Computed values

monoclinic NaSbO₂ (C2/c, No. 15) was studied in TPSS, where its effective mass of electrons equals 0.47 mₑ. monoclinic Rh₂Ir₂Fe (Cm, No. 8) was studied in BLYP (remark: not the ground state), where its electronic density of states near the Fermi level (within about 0.4 eV) equals 1.199 states/eV per atom, its spin polarisation of the electronic states near the Fermi level equals 1.46 % and its maximum local spin moment equals 2.991 μ_B. hexagonal GeSb₄Te₇ (+1.6% uniaxial deformation along [1-100]) was studied in r2SCAN+rVV10, where its length of lattice vector a equals 4.317 Å, its lattice parameter c equals 23.90 Å, its density equals 6.313 g/cc, its mean nearest-neighbour distance equals 3.008 Å, its minimum first-shell distance around Sb equals 2.995 Å and its longest Sb bond length in the first coordination shell equals 3.182 Å. Measurements on unstrained GeSb4Te7 (hexagonal, P-3m1) find a = 4.21, c = 23.65 Å. Measurements on unstrained GeSb4Te7 (trigonal, P-3m1) find a density of 6.503 g/cm³ (calculated from lattice parameters). Within HSE, triclinic Ga₃InS₂Se₄ (P1, No. 1) is found to have an average nearest-neighbor distance around In (CN = 4) of 2.563 Å. Within DFT-LDA, tetragonal ordered AlP₀.₅As₀.₅ (P-4m2, No. 115) (P = 2 GPa) is found to have an atomic volume of 20.9 Å³/atom. Within PET-MAD-S 1.6 (machine-learned potential), triclinic Hf₃Ba₃Sb₂P₄ (P-1, No. 2) (remark: without LO-TO splitting) is found to have an ω_max(Γ) of 315 cm-1. Within GGA-PBEsol, rhombohedral Mo₆Nb (R-3m, No. 166) is found to have a B0 of 267 GPa. monoclinic Bi₃Pb₂Zn₂As (C2, No. 5) was studied in PET-OMAD-S (machine-learned potential), where its atomic volume equals 32.7 Å³/atom. monoclinic NbBiO₄ (P2/c, No. 13) was studied in HSE, where its ⟨dNN⟩ (Bi site, 6-fold coordination) equals 2.377 Å. Within HSE, tetragonal PdSrCl₄ (I4/mcm, No. 140) is found to have a calculated VBM–CBM gap of 2.57 eV. tetragonal GaCuGe (P4/nmm, No. 129) was studied in GGA-PBEsol, where its electronic density of states near the Fermi level (within about 0.2 eV) equals 0.377 states/eV per atom, its direction-averaged ωp equals 7.472 eV, its basal-plane Drude plasma energy ħω_p equals 7.577 eV, its Drude ħω_p (c-axis component) equals 7.258 eV, its directionally averaged resistivity–mean free path product equals 9.232 10⁻¹⁶ Ω m² and its ρλ perpendicular to the c-axis equals 8.919 10⁻¹⁶ Ω m². hexagonal TlYSSe (P-6m2, No. 187) (-3.6% strain along [0001], no Poisson relaxation) was studied in LC-ωPBE, where its frequency of the lowest Γ-point optical mode (negative values denote imaginary frequencies) equals 38.98 cm-1. Within r2SCAN+D3(BJ), rhombohedral NbCsCl₆ (R-3m, No. 166) (remark: doubtful) is found to have a directionally averaged hole effective mass (harmonic mean) of 2.029 mₑ. Within vdW-DF2, RbBiTe2 (R-3m) is found to have a frequency of the lowest Γ-point optical mode (negative values denote imaginary frequencies) of 44.19 cm-1. Within GGA-PBEsol, tetragonal ReK₂RbO₄ (I-4, No. 82) (P = 10 GPa) is found to have a static dielectric constant κ of 6.5. rhombohedral BaSeSO₆ (R3, No. 146) ((0001)-plane biaxial strain: +1.6%, cell clamped out of plane) was studied in HSE06+BSE, where its binding energy E_bind of the lowest momentum-direct exciton equals 2.881 eV, its EX (lowest bright state) equals 3.556 eV and its n_BSE(589 nm) equals 1.649.